## Y2BiO3Br3 (C2/m)
r2SCAN results
calculated direct band gap: 4.50 eV

## Rb3NaO (P63/mmc)
HSE06 results
calculated direct band gap: 0.84 eV

## SrTa2O6 (P63/mcm)
HSE06 results
calculated direct band gap: 5.99 eV
measured: SrTa2O6 (orthorhombic, Pnma): band gap 4.4 eV

## SnH4 (tin tetrahydride) (I4/mmm)
HSE06 results
calculated direct band gap: 3.05 eV

## LiAgF6 (R-3)
HSE06 results
calculated direct band gap: 3.42 eV

## Rb2SiBr6 (Fm-3m)
HSE06 results
calculated direct band gap: 2.50 eV

## BaMgTe2 (P2/m)
HSEsol results
calculated direct band gap: 2.33 eV
D_calc: 4.53 g/cm³

## Li3MoCl6 (Cm)
r²SCAN+D4 results
calculated direct band gap: 2.37 eV

## Cu2ZnSiTe4 (I-4)
HSE06 results
calculated direct band gap: 1.48 eV
measured: Cu2ZnSiTe4 (stannite, I-42m): band gap 1.47 eV (300 K, direct)

## spinel NFO (Fd-3m)
r²SCAN+U results
calculated direct band gap: 1.81 eV

## AgBiTe2 (R3m)
HSE06 results
calculated direct band gap: 1.16 eV
measured: AgBiTe2 (rocksalt (B1), Fm-3m): band gap 0.3 eV

## Li5CuTe3 (Imm2)
HSE06 results
calculated direct band gap: 2.89 eV